We ran GGA-PBE on Pr3Co13B2 [P6/mmm] and found that its V/N is 13 Å3/atom.